Computed values

| Formula | Symmetry | System | Method | Density of states within about 0.2 eV of the Fermi level [states/eV per atom] |
|---|---|---|---|---|
| BaMgZn2Ga2 intermetallic | P-3m1 | (11-20)-oriented surface, film thickness 6.6 Å | GGA-PBEsol | 0.386 |